Simulation summary

At the DFT (r2SCAN) level, Y2MnFeO6 [P21/c, No. 14] shows a spin polarisation of the current along its most favourable direction of 0.0 %, a maximal altermagnetic spin-splitting energy of 0.00 eV, an average altermagnetic (AM) splitting of opposite-spin bands of 0.000 eV and a stabilization energy of the best altermagnetic state over the best non-altermagnetic state of -6.6 meV per magnetic atom.

At the r²SCAN+U+rVV10 level, FeCrBr4 [Pc, No. 7] shows a spin polarisation of the current along its most favourable direction of 0.0 %, a maximal altermagnetic spin-splitting energy of 0.00 eV, an average altermagnetic (AM) splitting of opposite-spin bands of 0.000 eV and a stabilization energy of the best altermagnetic state over the best non-altermagnetic state of -0.2 meV per magnetic atom.

At the DFT (r2SCAN) level, RbV2Se2F [P4/mmm, No. 123] shows a spin polarisation of the current along its most favourable direction of 0.0 %, a maximal altermagnetic spin-splitting energy of 0.00 eV, an average altermagnetic (AM) splitting of opposite-spin bands of 0.000 eV and a stabilization energy of the best altermagnetic state over the best non-altermagnetic state of -0.5 meV per magnetic atom.

According to r²SCAN+U, ZnFeGe2O6 [C2/c, No. 15] has a spin polarisation of the current along its most favourable direction of 0.0 %, a maximal altermagnetic spin-splitting energy of 0.00 eV and an average altermagnetic (AM) splitting of opposite-spin bands of 0.000 eV.